{"compound": "InNiCe", "space_group": "P-62m", "method": "r2SCAN meta-GGA", "plasma frequency [eV]": 1.84, "square root of the mean-square Fermi velocity [×10⁵ m/s]": 1.32, "resistivity–mean free path product (ρλ) [×10⁻¹⁶ Ω m²]": 24.3, "ω_p,min [eV]": 0.97, "largest intraband plasma frequency [eV]": 2.89, "figure of merit ρλ along the optimal transport axis [×10⁻¹⁶ Ω m²]": 10.9}